At the OFR2 level, neutral K_i in KAgZrF6 in P312 (supercell of 27 atoms) shows a theoretical widest gap near the Fermi level of 1.996 eV and a theoretical gap between filled and empty levels of 0.359 eV.
At the HSE06+SOC level, benitoite-type BaSi4O9 shows a theoretical widest gap near the Fermi level of 6.218 eV and a theoretical gap between filled and empty levels of 6.218 eV.
At the DFT-HSE06 level, Pb2AlTaO6 in R-3 shows a theoretical widest gap near the Fermi level of 3.782 eV and a theoretical gap between filled and empty levels of 3.782 eV.
According to DFT-HSE06, Mn substituting for Cr in CrOF3 in P41 (1 in 8) has a theoretical widest gap near the Fermi level of 3.417 eV, a theoretical gap between filled and empty levels of 3.417 eV, a net spin moment of the cell of 9 μB and a largest spin moment on one atom of 2.540 μB.